Hf₅ZrN₆ (space group P2/m)
functional: r²SCAN
d_min(N–first shell): 2.218 Å
d_max from N to its first coordination shell: 2.313 Å

CsCl-type MgRh
functional: GGA-PBE
remark: without LO-TO splitting
top zone-centre optical mode: 273 1/cm

Hf₂InC MAX phase, +3% (0001) biaxial strain
functional: PET-MAD-S 1.6 (machine-learned potential)
energy relative to the unstrained structure: 24.02 meV per atom
mean biaxial stress (tension positive): 7.037 GPa

InAl₅P₃As₃ (space group Cm)
functional: GFN1-xTB (tight binding)
isotropic shear modulus μ (Hill approximation): 26.40 GPa
polycrystalline Young's modulus (Hill): 69.73 GPa
polycrystalline Poisson's ratio ν (Hill average): 0.321
empirically predicted hardness HV: 3.987 GPa
longitudinal wave velocity of the polycrystalline aggregate: 5.325 km s⁻¹
vt (polycrystal): 2.737 km s⁻¹

ordered Sn₀.₅Ge₀.₅ (space group P2/c)
functional: TPSS
calculated VBM–CBM gap: 0.00 eV

ordered Sn₀.₇₅Si₀.₂₅O₂ (space group P2), +3% uniaxial strain parallel to [100]
functional: PET-OMat-S (machine-learned potential)
average volume per atom: 11.3 Å3/atom

CuAu-ordered In₀.₅Ga₀.₅Sb (space group P-4m2)
functional: optB86b-vdW
calculated VBM–CBM gap: 0.00 eV
expt.: In0.5Ga0.5Sb (alloy, F-43m): band gap = 0.34 eV

HfNbO₄ (space group R-3m), -3% (0001) biaxial strain
functional: GGA-PBEsol
unit-cell parameter a: 3.408 Å
cell parameter along the c axis: 18.08 Å
density ρ: 9.186 g cm⁻³
mean nearest-neighbor separation: 2.120 Å
d_min(O–first shell): 2.115 Å
d_max from O to its first coordination shell: 2.238 Å

ScNbCo2Sn2 (space group R3m)
functional: DFT-LDA
heat of formation: -0.43 eV/atom

PtCuAl₄ (space group P4/mmm), pressurized to 4 GPa
functional: GGA-PBE
density of states N(E) averaged over approximately EF ± 0.2 eV: 0.345 states/eV per atom

Cd2HgTe3 (space group I-4m2)
functional: r²SCAN
remark: doubtful: it includes the strain energy of another functional's geometry
heat of formation: -0.43 eV/atom

GeSi₂O₆ (space group C2), +3.6% (010) biaxial strain
functional: PET-OMAD-S (machine-learned potential)
average volume per atom: 14.0 Å3/atom

Ru₄Ir₃ (space group P3m1), pressurized to 12 GPa
functional: GGA-PBEsol
calculated VBM–CBM gap: 0.00 eV

CuPt-ordered GaP₀.₅As₀.₅
functional: PBE+D3(BJ)
remark: without LO-TO splitting
top zone-centre optical mode: 356 1/cm

VPtTe₄ (space group P2/m), -1.2% (001) biaxial strain
functional: GGA-PBE
net magnetic moment μ: 0.28 μB/atom

In₄P₂AsSb (space group R3m), +1.6% (0001) biaxial strain
functional: PBE+D3
energy relative to the unstrained structure: 4.827 meV per atom
mean biaxial stress (tension positive): 1.606 GPa

CoPdNi (space group P3m1)
functional: r²SCAN
density of states N(E) averaged over approximately EF ± 0.2 eV: 1.057 states/eV per atom
average Fermi velocity: 3.352 10⁵ m/s
spin polarization ratio near the Fermi energy: -72.25 %
max. atomic spin moment ms: 2.075 Bohr magnetons

NaLi₂CuO₂ (space group I4mm), +1.5% (001) biaxial strain
functional: SevenNet-l3i5 (machine-learned potential)
average volume per atom: 12.4 Å3/atom

Cu3Au-type PdAu₃
functional: rSCAN
remark: doubtful
average Fermi velocity: 9.627 10⁵ m/s

GaAlB₃N₅ (space group R3m), -0.75% (11-20) biaxial strain
functional: DFT-LDA
calculated VBM–CBM gap: 2.34 eV

Li₂BiAsSnS₆ (space group P3)
functional: DFT-LDA
harmonic mean of the directional hole effective masses: 1.089 m_e

Lu₆Mn₁₅Fe₈ (space group Fm-3m)
functional: GGA-PBE
average volume per atom: 14.0 Å3/atom

InAlN2 (space group P3m1)
functional: GGA-PBEsol
average volume per atom: 12.9 Å3/atom

HfAlC₂ (space group R-3m)
functional: optB88-vdW
heat of formation: -0.26 eV/atom